Simulation summary

Formula & Symmetry & System & Functional & Remark & Result \\
\hline
monoclinic Nb$_{7}$LaO$_{12}$ & P2$_{1}$/c & F-for-O substitution, 2a site at (0, 0, 0) & hybrid DFT (HSE06) & further charges may be stable & ε(+1/0) − E$_{v}$ 0.89 eV; E$_{c}$ − ε(+1/0) 0.32 eV \\
BaAl2(P2O7)2 & P-1 & Mg on Al's site, in the growth that favours it most & r²SCAN with HSE06 band edges & further charges may be stable & defect formation energy at mid-gap -0.30 eV \\